With PBE+D3(BJ), we obtain for ZrTiCl8 in P2, monoclinic (keeping the HfZrCl8 lattice) a static dielectric constant of 6.4.
Calculations on HfSi5N8 in I-4 with GGA-PBE yield a static dielectric constant of 11.9.
With AM05, we obtain for CaCl2 in Fm-3m, cubic (biaxially strained by +2% in the (001) plane) a static dielectric constant of 12.6. In experiments on unstrained CaCl2 (deformed rutile, Pnnm), the static permittivity is 10.5.
Calculations on t-Se (uniaxially strained by +2% along [11-20]) with PBE+D3(BJ) (remark: doubtful: it relaxed to a cell whose proportions differ from the given one's by over 8%) yield a static dielectric constant of 24.2. Experimentally, unstrained Se (hexagonal (grey, metallic), P3121) has a static permittivity of 8.5 (at 3.3 cm wavelength).